the gas-phase dissociation SnH3(SH) → SnH2(SH) + H / PBE0-D3(BJ)//ωB97X-D3(BJ) (remark: not checked against measurements) / BDE at 0 K: 2.97 eV
Co (No. 225), F_i, ferromagnetic, most stable site, F taken from F2 gas / r2SCAN on rescaled RPBE geometries (remark: not checked against measurements; this functional tends to overestimate metals' moments) / heat of solution without zero-point correction: 0.82 eV / dissolution energy with RPBE zero-point correction: 0.85 eV
amorphous In-Ga-Zn-O (In:Ga:Zn = 1:2:1), O atom (neighbours Ga at 1.86 Å (which has 4 O), Ga at 1.88 Å (4 O), Zn at 2.11 Å (4 O); 2.43 Å from the defect) at interstitial H (charge 0; as H on metal; nearest metals Zn at 1.8 Å, Ga at 2.5 Å, Ga at 2.9 Å, Ga at 3.0 Å and Ga at 3.1 Å) / r2SCAN meta-GGA (remark: a learned potential made the glass; this form is never the stable one in HSE06) / isotropic ¹⁷O hyperfine constant a_iso: -42.6 MHz / smallest-magnitude principal value of the ¹⁷O hyperfine tensor: -30.0 MHz / intermediate-magnitude principal component of the oxygen-17 hyperfine interaction: -30.4 MHz / principal value of A(¹⁷O) with the largest magnitude: -67.4 MHz
SiO2 layer on Si(111), Si dangling bond (backed by three Si, a centre of the Pb family) near the interface, at a depth of 0.9 Å in the Si from interface 2 / HISS (remark: one site in one model; the same calculation in HSE06 failed its lab check) / ε(+1/0) − E_VBM, Si: 0.18 eV / ε(0/-1) − E_VBM, Si: 1.27 eV
gas-phase bond fission of SiHCl2I yielding SiHCl2 + I / B2GP-PLYP-D3(BJ)//ωB97X-D3(BJ) (remark: not checked against measurements) / BDE at 0 K: 3.12 eV
OH on Te's site in free-standing monolayer 2H-MoTe2 / dielectric-dependent range-separated hybrid r2SCAN (remark: the defect holds the carrier little better than the perfect sheet does; such values missed their lab check) / (−1/−2) defect level above the top of the valence band: 2.16 eV / (−1/−2) defect level below the bottom of the conduction band: -0.25 eV / charge-state transition energy E(-1/-2) on the absolute vacuum scale: -3.24 eV
4H-SiC (No. 186), C_i-P_Si, 4H polytype, charge -1, C1 but nearly Cs symmetry, local vibrational mode: the highest of 3, an asymmetric C-C-P stretch / r2SCAN meta-GGA / harmonic isotope shift ν(¹³C) − ν(¹²C) for substitution of the defect C atom: -36.1 cm⁻¹ / ¹²C→¹³C isotope shift of the harmonic frequency for one C atom 1.45 Å from the defect's C: -14.2 cm⁻¹
imidazole adsorbed on amorphous Si3N4 with 4.3 NH2 and 4.3 NH per nm², intact molecule, surface coverage 0.86 nm^-2 / ωB97M-V//r2SCAN+rVV10 (remark: not checked against measurements; one small patch, and a learned potential made the glass; the surface is metastable, as it has a lower form) / energy of adsorption, negative when adsorption is favorable: -0.95 eV
chlorine-covered silicon (111) surface, reaction SiCl2(g) + Cl* → SiCl3* (insertion in a surface bond) at a surface Si atom, surface supercell of 1.15 nm² / rev-vdW-DF2//r2SCAN+rVV10 (remark: not checked against measurements) / reactant adsorption energy (negative if bound): -0.26 eV / reaction energy from separated reactants to product: -0.62 eV
reaction MoCp(CO)2* → MoCp(CO)* + CO* on Mo(111) / rev-vdW-DF2 (remark: this method puts whole depositions too far uphill) / reaction energy E_rxn, non-interacting separate adsorbates: -0.07 eV
Cl-covered InP(110) at a coverage of 8.2 Cl atoms/nm², starting from the clean surface, cell area 1.47 nm² / r2SCAN+rVV10 (remark: a rebuilt layer, which a real surface needn't reach) / mean Bader charge before modification of surface P bonded to 1 Cl of the added atoms: -0.82 e / ⟨q_Bader⟩ after modification, surface P coordinated by 1 added Cl: 0.24 e / initial mean bond distance to back-bonded In neighbours, intact bonds, for surface P that takes up 1 added Cl: 2.509 angstrom / average length of the unbroken P–In back bonds after surface modification, for surface P atoms with 1 added Cl attached: 2.646 angstrom
Si2H6_ads + Cl_ads → SiH3SiH2_ads + HCl_ads over PtSi(011) with Si termination (cell axes b < a < c) / rev-vdW-DF2 (remark: not checked against measurements) / reaction energy E_rxn, non-interacting separate adsorbates: 0.54 eV